Simulation summary

At the GGA-PBEsol level, CaMg2NP (P4/mmm) shows a shear modulus (Hill average) of 70.43 GPa, a Young's modulus (Hill average) of 165.5 GPa, an elastic constant C11 of 185.5 GPa, an elastic constant C12 of 57.13 GPa and an elastic constant C13 of 25.52 GPa.
According to GGA-PBEsol, cubic inverse perovskite Sr3SiO has a shear modulus (Hill average) of 41.06 GPa, a Young's modulus (Hill average) of 97.71 GPa, an elastic constant C11 of 110.4 GPa, an elastic constant C12 of 23.55 GPa, an elastic constant C44 of 39.56 GPa and a Poisson's ratio (Hill average) of 0.190.